Relaxed structures from a DFT study of these cases:
- an O vacancy with added Cl near the interface of orthorhombic Hf0.5Zr0.5O2(100) on amorphous Al2O3
- an O vacancy near the interface of orthorhombic Hf0.5Zr0.5O2(100) on amorphous Al2O3

They can include metastable forms and reference structures, such as a clean host or a free molecule. Learned potentials proposed many of the starting structures, and made any amorphous part.

A periodic cell (Al54ClHf25O180Zr25, charge -3), relaxed in r2SCAN:
285
Lattice="11.3069 0 0 0.0483 11.343 0 0 0 24.4208" pbc="T T T"
O 7.123 3.966 0.013
O 6.193 1.605 0.063
O 3.616 8.177 0.108
O 7.535 8.674 0.095
O 4.5 10.758 0.083
O 1.385 3.404 0.155
O 4.695 4.483 0.2
O 8.629 6.112 0.155
O 10.087 10.056 0.373
O 8.993 2.176 0.497
O 11.135 6.448 0.491
O 1.845 10.99 0.476
Zr 6.427 11.13 0.963
Zr 1.931 1.655 1.14
Zr 4.157 6.396 1.06
Zr 8.871 4.252 1.161
Zr 11.12 8.303 1.252
Hf 1.089 5.079 1.424
Hf 9.892 0.618 1.549
Hf 5.559 3.063 1.454
Hf 7.566 7.22 1.512
Hf 3.28 9.741 1.472
O 3.806 1.843 1.762
O 8.185 10.956 1.932
O 10.672 4.05 2.044
O 1.581 8.615 2.043
O 5.953 6.156 2.202
O 9.456 7.933 2.413
O 0.44 1.151 2.482
O 7.333 3.426 2.535
O 2.814 5.657 2.518
O 5.118 10.236 2.456
O 6.086 1.24 2.67
O 3.902 8.018 2.71
O 1.653 3.417 2.771
O 8.389 5.686 2.791
O 10.597 10.292 2.839
O 0.39 6.455 3.052
O 7.119 8.56 3.079
O 2.668 10.977 3.088
O 9.42 1.781 3.188
O 4.893 3.952 3.192
Zr 4.384 0.672 3.737
Zr 8.828 9.691 3.726
Zr 11.175 2.92 3.794
Zr 2.15 7.464 3.795
Zr 6.61 5.159 3.889
Hf 7.589 1.878 4.078
Hf 3.1 4.116 4.127
Hf 9.905 6.404 4.087
Hf 5.366 8.693 4.1
Hf 0.828 10.942 4.103
O 3.2 2.049 4.61
O 10.034 4.372 4.623
O 0.983 8.909 4.608
O 7.726 11.156 4.58
O 5.473 6.65 4.665
O 0.175 1.325 5.125
O 2.439 5.864 5.106
O 9.248 8.14 5.082
O 4.715 10.433 5.09
O 6.968 3.564 5.161
O 5.819 1.351 5.336
O 3.597 8.158 5.342
O 1.35 3.593 5.398
O 8.139 5.872 5.379
O 10.396 10.421 5.382
O 8.88 2.061 5.776
O 4.384 4.328 5.806
O 11.164 6.606 5.774
O 6.666 8.892 5.766
O 2.101 11.126 5.83
Zr 8.793 4.122 6.434
Zr 4.265 6.422 6.43
Zr 11.048 8.694 6.406
Zr 6.541 10.966 6.42
Zr 2.008 1.843 6.451
Hf 10.036 0.664 6.724
Hf 1.009 5.206 6.732
Hf 7.804 7.488 6.734
Hf 3.266 9.721 6.74
Hf 5.526 2.909 6.767
O 6.133 6.325 7.207
O 1.577 8.521 7.213
O 8.39 10.837 7.233
O 3.819 1.768 7.333
O 10.643 4.048 7.259
O 0.502 1.178 7.742
O 7.289 3.491 7.711
O 2.773 5.726 7.684
O 9.595 7.992 7.749
O 5.058 10.232 7.718
O 6.248 1.199 7.955
O 1.708 3.451 8.037
O 8.497 5.741 7.998
O 3.965 7.993 7.972
O 10.745 10.275 7.979
O 9.446 1.897 8.376
O 4.945 4.116 8.44
O 0.412 6.304 8.45
O 7.212 8.577 8.433
O 2.736 10.626 8.523
Zr 11.187 2.9 9.041
Zr 6.644 5.302 9.028
Zr 2.169 7.45 8.996
Zr 8.985 9.746 9.033
Zr 4.441 0.534 9.13
Hf 7.666 1.976 9.344
Hf 3.189 4.066 9.389
Hf 9.935 6.411 9.387
Hf 5.414 8.818 9.409
Hf 0.919 10.955 9.414
O 5.443 6.67 9.865
O 0.956 8.791 9.91
O 8.088 11.331 9.888
O 10.102 4.403 9.975
O 3.599 2.224 10.196
O 7.081 3.712 10.242
O 2.487 5.792 10.237
O 11.237 1.302 10.417
O 9.317 8.156 10.421
O 5.929 1.456 10.608
O 1.352 3.517 10.65
O 8.102 5.961 10.585
O 10.401 10.419 10.608
O 3.518 8.15 10.652
O 4.471 10.547 10.811
O 6.763 8.952 11.025
O 8.8 2.113 11.19
O 11.143 6.622 11.203
O 4.431 4.405 11.262
Zr 1.877 1.6 11.359
O 1.8 10.809 11.379
Zr 6.675 10.983 11.361
Zr 4.134 6.387 11.634
Zr 11.077 8.788 11.646
Zr 8.591 4.179 11.671
Hf 0.822 5.055 11.877
Hf 7.884 7.468 11.983
Hf 10.022 0.657 12.106
Hf 5.197 2.716 12.089
Hf 3.191 9.594 12.083
O 5.955 6.842 12.41
O 10.471 4.146 12.623
O 8.479 10.62 12.625
O 3.446 1.816 12.772
O 2.36 5.941 12.752
O 6.94 3.586 12.884
O 1.451 8.483 12.888
O 0.334 1.617 12.96
O 8.402 5.756 13.137
O 9.663 8.087 13.125
O 11.046 10.33 13.2
O 6.356 1.165 13.253
Cl 5.47 9.962 13.355
O 3.86 7.708 13.48
O 9.284 2.019 13.826
Al 10.876 2.953 13.897
O 1.339 3.855 13.907
Al 5.659 7.582 14.043
O 7.408 8.182 13.965
Al 8.697 9.528 14.045
O 2.871 10.342 14.026
Al 2.81 2.784 14.116
O 4.311 3.718 14.126
Al 2.112 7.139 14.085
Al 7.62 2.553 14.164
Al 1.146 9.88 14.232
O 0.287 6.36 14.524
Al 7.672 5.6 14.713
Al 10.091 7.279 14.704
Al 6.323 0.305 14.83
O 5.91 5.944 14.844
Al 4.424 5.043 15.204
Al 4.065 9.83 15.263
O 7.778 10.564 15.257
O 7.989 3.997 15.359
Al 0.922 4.905 15.386
O 2.751 5.779 15.404
O 1.634 8.387 15.365
O 10.01 8.969 15.444
O 2.295 2.057 15.543
O 6.862 1.782 15.568
O 10.751 3.828 15.567
O 5.173 8.395 15.599
O 0.757 10.914 15.707
O 8.886 6.479 15.758
O 5.011 11.242 15.887
Al 1.619 0.885 16.526
Al 9.283 3.924 16.579
Al 10.972 9.895 16.615
O 3.168 9.902 16.764
Al 8.178 10.268 16.947
O 4.427 4.789 16.97
Al 2.148 8.567 17.044
Al 6.097 8.102 17.08
Al 7.285 1.95 17.213
O 1.144 5.159 17.227
O 9.034 2.282 17.283
O 7.839 8.581 17.331
Al 2.903 5.601 17.447
O 6.608 6.411 17.469
O 9.784 10.86 17.464
Al 8.535 6.806 17.633
Al 4.319 11.029 17.577
O 7.281 0.249 17.788
O 0.437 1.365 17.772
O 3.075 7.315 17.81
O 2.783 0.703 17.876
Al 5.918 4.798 17.927
O 0.652 9.107 17.864
O 6.418 3.146 18.041
O 8.919 4.999 17.968
O 5.359 9.412 17.98
Al 10.075 1.173 18.19
O 10.292 7.069 18.28
Al 0.197 5.786 18.587
O 5.045 0.295 19.058
Al 1.615 1.071 19.188
O 3.085 5.299 19.297
Al 11.304 8.262 19.334
Al 6.878 0.068 19.497
O 1.184 6.937 19.5
O 5.818 4.922 19.69
O 7.961 6.771 19.725
Al 4.973 9.189 19.65
O 10.158 2.049 19.778
O 1.637 2.817 19.765
O 10.812 4.679 19.764
Al 3.037 7.185 19.762
O 3.192 9.168 19.844
Al 9.009 5.102 19.937
O 4.97 7.449 19.878
O 0.509 11.154 19.987
O 8.726 0.119 20.071
O 9.8 8.868 20.137
O 4.414 2.806 20.333
O 8.102 3.659 20.316
Al 3.021 3.85 20.25
Al 6.293 6.435 20.342
O 6.781 1.585 20.414
Al 0.034 3.155 20.413
Al 6.252 3.339 20.424
O 6.38 9.993 20.392
O 2.73 0.515 20.519
Al 4.405 1.062 20.489
Al 8.568 1.93 20.654
Al 2.024 10.207 20.747
Al 10.223 10.559 20.66
O 0.802 8.895 20.971
Al 8.888 7.66 21.151
O 9.312 5.956 21.558
O 3.031 7.144 21.801
O 2.491 4.277 21.937
O 4.962 0.283 21.997
O 7.738 8.689 22.036
O 0.183 2.732 22.12
O 6.418 6.25 22.075
Al 6.29 10.302 22.137
O 6.198 3.522 22.251
O 8.717 2.048 22.415
O 0.462 6.325 22.431
Al 0.265 8.082 22.421
O 2.766 10.067 22.41
O 10.294 10.547 22.409
O 5.283 8.875 22.553
Al 2.121 5.88 22.651
Al 3.581 8.529 22.806
Al 1.758 2.966 22.913
O 9.86 7.961 22.883
Al 3.595 0.113 23.138
Al 6.592 7.775 23.113
Al 10.051 5.98 23.294
O 2.719 1.6 23.362
Al 7.251 2.506 23.357
Al 10.161 2.454 23.437
Al 6.04 4.979 23.393
Al 8.844 9.569 23.411
O 7.432 10.864 23.38
O 10.03 4.211 23.761
O 0.818 8.918 23.826
Al 0.25 10.66 23.822
O 11.142 1.08 24.222
O 5.915 6.684 24.32
O 2.424 5.835 24.371

A periodic cell (Al54ClHf25O180Zr25, charge +1), relaxed in r2SCAN:
285
Lattice="11.3069 0 0 0.0483 11.343 0 0 0 24.4208" pbc="T T T"
O 7.115 3.961 0.023
O 6.204 1.589 0.078
O 3.619 8.181 0.102
O 7.488 8.722 0.119
O 4.499 10.764 0.086
O 1.401 3.407 0.172
O 4.693 4.481 0.21
O 8.622 6.127 0.158
O 10.078 10.087 0.377
O 8.99 2.175 0.492
O 11.132 6.458 0.512
O 1.829 10.987 0.507
Zr 6.436 11.088 0.925
Zr 4.145 6.385 1.035
Zr 1.925 1.645 1.135
Zr 8.867 4.256 1.139
Zr 11.107 8.33 1.224
Hf 5.55 3.041 1.439
Hf 1.081 5.074 1.405
Hf 9.884 0.623 1.539
Hf 7.546 7.224 1.489
Hf 3.263 9.734 1.454
O 3.801 1.823 1.795
O 8.18 10.955 1.96
O 10.658 4.052 2.065
O 1.558 8.608 2.059
O 5.931 6.176 2.215
O 9.446 7.927 2.405
O 0.425 1.141 2.491
O 7.318 3.416 2.541
O 2.804 5.646 2.513
O 5.102 10.217 2.463
O 6.081 1.22 2.687
O 3.876 8.008 2.73
O 1.642 3.403 2.779
O 8.375 5.68 2.789
O 10.594 10.271 2.852
O 0.387 6.424 3.091
O 7.106 8.548 3.1
O 2.659 10.956 3.107
O 9.409 1.773 3.206
O 4.889 3.943 3.201
Zr 4.367 0.652 3.706
Zr 8.812 9.669 3.693
Zr 11.159 2.906 3.768
Zr 6.596 5.141 3.847
Zr 2.13 7.441 3.777
Hf 7.572 1.855 4.048
Hf 3.086 4.101 4.093
Hf 9.891 6.39 4.052
Hf 5.34 8.675 4.076
Hf 0.822 10.915 4.084
O 3.192 2.039 4.617
O 7.738 11.136 4.612
O 10.025 4.362 4.652
O 5.461 6.636 4.686
O 0.983 8.881 4.65
O 0.171 1.296 5.126
O 2.434 5.84 5.115
O 9.24 8.113 5.079
O 4.706 10.409 5.113
O 6.964 3.545 5.167
O 5.819 1.322 5.356
O 1.326 3.574 5.403
O 8.107 5.852 5.373
O 3.578 8.145 5.401
O 10.396 10.388 5.424
O 8.874 2.045 5.81
O 4.379 4.32 5.819
O 11.156 6.591 5.803
O 6.65 8.873 5.788
O 2.113 11.102 5.832
Zr 1.984 1.809 6.388
Zr 8.772 4.111 6.387
Zr 4.261 6.386 6.397
Zr 11.051 8.649 6.387
Zr 6.529 10.921 6.375
Hf 10.002 0.637 6.693
Hf 5.527 2.902 6.712
Hf 1 5.179 6.7
Hf 7.79 7.449 6.686
Hf 3.28 9.722 6.749
O 6.108 6.3 7.247
O 3.814 1.766 7.289
O 10.607 4.055 7.302
O 1.563 8.601 7.33
O 8.362 10.828 7.276
O 0.474 1.137 7.738
O 7.291 3.435 7.738
O 2.763 5.682 7.691
O 9.555 7.964 7.748
O 5.068 10.233 7.781
O 6.182 1.179 8.013
O 1.645 3.418 8.039
O 8.483 5.692 7.986
O 10.704 10.199 8.029
O 3.931 7.984 8.061
O 7.195 8.535 8.438
O 9.438 1.827 8.452
O 4.948 4.027 8.465
O 0.428 6.331 8.477
O 2.703 10.868 8.494
Zr 4.413 0.624 9.03
Zr 11.135 2.923 9.014
Zr 6.662 5.211 9.008
Zr 2.175 7.393 9.036
Zr 8.895 9.695 9.03
Hf 7.636 1.931 9.349
Hf 3.155 4.053 9.315
Hf 9.91 6.389 9.339
Hf 0.83 10.925 9.282
Hf 5.432 8.595 9.436
O 3.225 2.029 9.938
O 5.457 6.569 9.878
O 7.802 11.231 9.866
O 10.104 4.381 10.044
O 1.201 8.933 10.087
O 2.624 5.78 10.213
O 0.174 1.285 10.318
O 7.085 3.637 10.317
O 9.374 8.123 10.393
O 4.779 10.386 10.467
O 8.115 5.919 10.563
O 10.366 10.441 10.601
O 5.798 1.42 10.684
O 1.327 3.591 10.705
O 3.67 8.051 10.814
O 6.901 8.956 10.98
O 2.083 11.129 11.122
O 8.85 1.97 11.186
O 4.425 4.198 11.221
O 11.164 6.631 11.168
Zr 1.878 1.756 11.532
Zr 6.707 10.984 11.536
Zr 11.069 8.744 11.64
Zr 8.613 4.158 11.665
Zr 4.156 6.184 11.731
Hf 3.05 9.628 11.881
Hf 0.695 5.037 11.961
Hf 7.914 7.418 11.981
Hf 10.055 0.612 12.15
Hf 5.32 2.716 12.285
O 5.999 6.789 12.393
O 10.406 4.026 12.713
O 2.281 5.925 12.684
O 8.503 10.64 12.686
O 3.422 1.949 12.825
O 1.593 8.453 12.809
O 0.406 1.588 12.946
O 7.114 3.348 12.999
O 8.404 5.69 13.118
O 9.711 8.07 13.123
Cl 5.272 9.575 13.117
O 11.216 10.305 13.079
O 6.106 0.845 13.193
O 9.446 1.842 13.928
O 1.33 3.831 13.868
O 4.026 6.933 13.893
O 7.456 8.176 13.917
O 2.92 10.287 13.898
Al 10.969 2.883 13.99
O 4.38 3.876 14.078
Al 2.114 6.981 14.146
Al 5.787 7.46 14.101
Al 8.686 9.489 14.098
Al 2.884 2.94 14.226
Al 1.222 9.839 14.242
Al 7.955 2.639 14.371
O 0.279 6.291 14.467
Al 10.187 7.332 14.745
Al 7.851 5.601 14.793
Al 6.352 0.303 14.861
O 6.138 5.892 14.914
Al 4.418 5.333 15.085
Al 4.125 9.824 15.204
O 1.646 8.339 15.31
O 7.745 10.524 15.25
O 8.232 4.015 15.44
O 2.587 5.628 15.442
O 10.073 9.043 15.374
O 6.95 1.79 15.491
Al 0.904 4.868 15.47
O 2.283 2.138 15.574
O 10.836 3.714 15.644
O 5.274 8.423 15.568
O 0.803 10.936 15.646
O 8.99 6.553 15.78
O 5.007 11.255 15.82
Al 1.595 0.931 16.535
Al 10.989 9.973 16.602
O 3.18 9.893 16.666
Al 9.427 3.867 16.758
O 4.437 4.971 16.874
Al 2.15 8.579 17.019
Al 8.163 10.281 16.96
Al 6.125 8.114 17.099
Al 7.288 1.972 17.194
O 1.075 5.17 17.295
O 7.861 8.603 17.338
O 9.035 2.244 17.375
O 9.763 10.867 17.423
Al 2.866 5.594 17.455
O 6.669 6.44 17.496
Al 4.3 11.016 17.554
O 7.222 0.265 17.724
Al 8.565 6.843 17.702
O 0.389 1.332 17.779
O 3.059 7.322 17.77
O 0.666 9.154 17.824
O 2.761 0.68 17.855
O 6.393 3.209 17.884
Al 5.887 4.852 17.877
O 9.038 5.034 18.02
O 5.346 9.432 17.956
Al 10.037 1.097 18.346
O 10.305 7.148 18.308
Al 0.178 5.844 18.651
O 5.027 0.307 19.038
Al 1.598 1.095 19.182
O 3.087 5.319 19.285
Al 11.316 8.332 19.332
Al 6.861 0.114 19.447
O 1.201 7.007 19.505
Al 4.991 9.219 19.643
O 1.654 2.846 19.744
O 5.811 4.925 19.656
O 7.98 6.792 19.736
Al 3.047 7.215 19.745
O 10.197 2.157 19.821
O 4.984 7.474 19.849
O 3.205 9.2 19.831
O 8.83 0.214 19.891
O 10.842 4.765 19.875
Al 9.032 5.139 20.002
O 0.494 11.181 19.969
Al 3.038 3.872 20.243
O 9.794 8.911 20.156
O 4.428 2.82 20.331
O 8.081 3.719 20.323
Al 6.291 6.436 20.321
O 6.823 1.622 20.359
O 6.431 10.025 20.355
O 2.716 0.544 20.515
Al 4.389 1.077 20.47
Al 0.086 3.222 20.455
Al 6.244 3.371 20.453
Al 8.595 2.014 20.634
Al 2.036 10.235 20.746
Al 10.236 10.589 20.668
O 0.795 8.951 20.981
Al 8.884 7.697 21.161
O 9.282 5.997 21.61
O 3.028 7.17 21.791
O 2.507 4.296 21.933
O 4.982 0.296 21.967
O 6.387 6.256 22.063
O 7.728 8.712 22.052
Al 6.311 10.307 22.106
O 0.224 2.753 22.15
O 6.199 3.512 22.268
O 8.731 2.066 22.402
O 0.454 6.354 22.441
Al 0.263 8.109 22.418
O 2.77 10.097 22.414
O 10.266 10.595 22.414
O 5.277 8.898 22.528
Al 2.117 5.903 22.633
Al 3.576 8.55 22.792
Al 1.8 2.984 22.927
O 9.861 8.005 22.914
Al 3.628 0.131 23.12
Al 6.566 7.784 23.099
Al 10.053 6.003 23.304
O 2.744 1.607 23.393
Al 7.267 2.492 23.365
Al 10.182 2.466 23.425
Al 6.042 4.977 23.384
Al 8.839 9.593 23.409
O 7.434 10.891 23.366
O 10.039 4.226 23.778
O 0.816 8.946 23.827
Al 0.246 10.685 23.813
O 11.154 1.098 24.235
O 5.924 6.685 24.325
O 2.415 5.84 24.361

A periodic cell (Al54ClHf25O180Zr25, net moment 1 μB), relaxed in r2SCAN:
285
Lattice="11.3069 0 0 0.0483 11.343 0 0 0 24.4208" pbc="T T T"
O 7.113 3.973 0.047
O 6.202 1.598 0.083
O 3.618 8.187 0.103
O 7.503 8.716 0.113
O 4.496 10.768 0.089
O 1.395 3.415 0.168
O 4.691 4.489 0.211
O 8.621 6.132 0.154
O 10.079 10.088 0.369
O 8.966 2.18 0.47
O 11.129 6.462 0.505
O 1.827 10.995 0.501
Zr 6.429 11.105 0.942
Zr 4.146 6.395 1.047
Zr 1.924 1.656 1.138
Zr 8.868 4.267 1.148
Zr 11.106 8.332 1.228
Hf 5.549 3.052 1.449
Hf 1.08 5.081 1.413
Hf 9.88 0.628 1.536
Hf 7.546 7.228 1.498
Hf 3.262 9.74 1.46
O 3.799 1.831 1.79
O 8.18 10.957 1.95
O 10.661 4.043 2.053
O 1.561 8.607 2.051
O 5.934 6.169 2.216
O 9.447 7.932 2.405
O 0.423 1.146 2.483
O 7.321 3.422 2.549
O 2.805 5.648 2.518
O 5.101 10.224 2.466
O 6.079 1.226 2.682
O 3.879 8.01 2.722
O 1.641 3.408 2.777
O 8.376 5.685 2.787
O 10.591 10.28 2.834
O 0.384 6.423 3.081
O 7.105 8.552 3.096
O 2.658 10.958 3.103
O 9.405 1.776 3.193
O 4.886 3.945 3.207
Zr 4.37 0.656 3.718
Zr 8.817 9.676 3.698
Zr 11.16 2.906 3.775
Zr 2.131 7.444 3.781
Zr 6.596 5.146 3.863
Hf 7.569 1.864 4.057
Hf 3.084 4.1 4.106
Hf 9.892 6.39 4.061
Hf 5.34 8.677 4.087
Hf 0.819 10.916 4.081
O 3.187 2.036 4.611
O 10.017 4.36 4.639
O 0.963 8.878 4.625
O 7.726 11.138 4.596
O 5.452 6.636 4.683
O 0.165 1.295 5.114
O 2.427 5.842 5.116
O 9.231 8.116 5.078
O 4.702 10.413 5.12
O 6.956 3.55 5.172
O 5.815 1.328 5.341
O 1.329 3.567 5.402
O 8.109 5.854 5.375
O 3.57 8.149 5.377
O 10.387 10.39 5.396
O 8.865 2.047 5.797
O 4.365 4.315 5.826
O 11.148 6.585 5.791
O 6.641 8.87 5.787
O 2.101 11.094 5.824
Zr 1.987 1.802 6.407
Zr 8.77 4.11 6.401
Zr 4.244 6.391 6.406
Zr 11.033 8.649 6.378
Zr 6.535 10.932 6.381
Hf 10.007 0.639 6.687
Hf 5.512 2.894 6.73
Hf 0.989 5.17 6.71
Hf 7.781 7.451 6.703
Hf 3.274 9.719 6.748
O 6.1 6.291 7.239
O 8.37 10.813 7.238
O 3.82 1.738 7.287
O 10.609 4.027 7.28
O 1.557 8.581 7.278
O 0.477 1.129 7.719
O 7.277 3.453 7.738
O 2.752 5.681 7.699
O 9.552 7.963 7.747
O 5.075 10.214 7.795
O 6.219 1.172 7.976
O 1.643 3.41 8.045
O 8.471 5.699 7.993
O 3.922 7.978 8.013
O 10.692 10.213 7.994
O 9.436 1.839 8.421
O 0.396 6.301 8.449
O 7.181 8.544 8.438
O 4.925 4.016 8.483
O 2.693 10.812 8.501
Zr 11.135 2.9 9.027
Zr 6.641 5.215 9.015
Zr 2.14 7.389 9.003
Zr 8.9 9.713 9.034
Zr 4.458 0.576 9.057
Hf 7.648 1.943 9.34
Hf 0.832 10.847 9.275
Hf 3.135 4.006 9.365
Hf 9.903 6.408 9.354
Hf 5.404 8.636 9.414
O 5.404 6.592 9.849
O 7.881 11.265 9.836
O 3.205 1.978 9.946
O 0.968 8.824 9.928
O 10.088 4.388 10
O 2.481 5.737 10.234
O 0.185 1.225 10.279
O 7.086 3.653 10.31
O 9.316 8.135 10.411
O 5.773 1.479 10.647
O 8.088 5.931 10.566
O 4.645 10.357 10.575
O 10.345 10.448 10.611
O 1.31 3.51 10.715
O 3.52 8.062 10.687
O 6.819 8.958 10.985
O 8.88 2.025 11.166
O 4.373 4.239 11.24
O 11.132 6.623 11.184
O 2.013 10.931 11.212
Zr 1.863 1.617 11.5
Zr 6.643 11.012 11.467
Zr 11.045 8.769 11.639
Zr 8.631 4.176 11.66
Zr 4.108 6.273 11.653
Hf 0.78 5.058 11.901
Hf 7.872 7.432 11.975
Hf 3.204 9.563 12.017
Hf 10.012 0.608 12.165
Hf 5.319 2.725 12.254
O 5.943 6.796 12.379
O 10.456 4.108 12.673
O 2.344 5.906 12.737
O 8.488 10.65 12.69
O 3.405 1.918 12.774
O 1.506 8.502 12.802
O 0.381 1.633 12.934
O 7.085 3.434 12.975
O 8.37 5.714 13.121
O 9.661 8.085 13.123
O 11.15 10.345 13.116
O 6.142 0.984 13.186
Cl 5.427 9.799 13.274
O 3.861 7.597 13.484
O 9.408 1.945 13.909
O 1.356 3.857 13.914
Al 10.953 2.953 13.96
Al 5.644 7.534 14.039
O 7.401 8.127 13.953
O 2.906 10.336 13.953
Al 2.139 7.115 14.077
Al 8.643 9.483 14.088
Al 2.849 2.846 14.188
O 4.383 3.726 14.16
Al 1.192 9.882 14.226
Al 7.882 2.681 14.346
O 0.315 6.362 14.489
Al 10.156 7.325 14.728
Al 6.324 0.32 14.827
Al 7.735 5.673 14.763
O 5.952 5.923 14.848
Al 4.451 5.068 15.247
Al 4.082 9.841 15.244
O 1.65 8.396 15.32
O 7.717 10.527 15.251
O 8.118 4.073 15.432
Al 0.955 4.932 15.418
O 2.755 5.76 15.382
O 10.031 9.026 15.39
O 6.94 1.793 15.499
O 2.275 2.071 15.555
O 10.81 3.825 15.613
O 5.172 8.387 15.583
O 0.769 10.94 15.66
O 8.941 6.552 15.766
O 5.004 11.27 15.847
Al 1.596 0.898 16.549
Al 10.968 9.953 16.595
Al 9.379 3.923 16.695
O 3.158 9.936 16.72
O 4.421 4.829 16.998
Al 2.15 8.592 17.025
Al 8.149 10.279 16.951
Al 6.086 8.11 17.086
Al 7.305 1.967 17.187
O 1.151 5.218 17.243
O 9.051 2.276 17.328
O 7.829 8.595 17.329
O 9.753 10.868 17.423
Al 2.908 5.634 17.502
O 6.632 6.42 17.458
Al 4.308 11.051 17.568
O 7.237 0.272 17.739
Al 8.551 6.849 17.673
O 0.399 1.332 17.79
O 3.095 7.355 17.792
O 0.657 9.155 17.829
O 2.776 0.722 17.879
O 6.428 3.187 17.934
Al 5.925 4.824 17.938
O 8.989 5.046 18.005
O 5.348 9.444 17.957
Al 10.036 1.123 18.308
O 10.305 7.139 18.282
Al 0.202 5.852 18.608
O 5.039 0.317 19.056
Al 1.605 1.109 19.195
O 3.096 5.35 19.325
Al 11.313 8.329 19.325
Al 6.875 0.123 19.461
O 1.206 7.012 19.484
Al 5 9.234 19.644
O 1.664 2.865 19.748
O 5.829 4.931 19.697
O 7.972 6.803 19.725
O 10.2 2.158 19.805
O 10.848 4.764 19.813
Al 3.052 7.241 19.776
O 8.828 0.216 19.905
O 4.996 7.488 19.861
O 3.215 9.211 19.852
Al 9.035 5.146 19.971
O 0.509 11.187 19.988
O 9.797 8.915 20.143
O 8.099 3.72 20.326
Al 3.049 3.885 20.259
Al 6.299 6.453 20.346
O 6.829 1.623 20.386
O 4.439 2.833 20.352
Al 0.084 3.233 20.437
O 6.436 10.034 20.365
O 2.722 0.558 20.53
Al 4.396 1.088 20.485
Al 6.264 3.37 20.487
Al 8.604 2.012 20.637
Al 10.24 10.595 20.662
Al 2.035 10.245 20.754
O 0.801 8.943 20.974
Al 8.889 7.702 21.155
O 9.302 6 21.582
O 3.031 7.18 21.797
O 2.516 4.305 21.945
O 4.98 0.299 21.979
O 7.732 8.714 22.048
O 0.223 2.772 22.137
O 6.404 6.262 22.081
Al 6.311 10.318 22.115
O 6.229 3.515 22.293
O 8.746 2.066 22.399
O 0.461 6.355 22.435
Al 0.266 8.111 22.415
O 2.767 10.102 22.42
O 10.271 10.591 22.407
O 5.283 8.903 22.535
Al 2.122 5.91 22.644
Al 3.582 8.561 22.8
Al 1.797 2.993 22.927
O 9.862 8.001 22.9
Al 3.623 0.138 23.129
Al 6.576 7.793 23.112
Al 10.053 6.008 23.298
O 2.74 1.616 23.39
Al 7.306 2.494 23.403
Al 10.188 2.476 23.42
Al 6.048 4.982 23.402
Al 8.84 9.596 23.409
O 7.438 10.893 23.372
O 10.032 4.232 23.771
O 0.815 8.948 23.824
Al 0.247 10.689 23.814
O 11.148 1.106 24.229
O 5.92 6.696 24.333
O 2.415 5.849 24.37
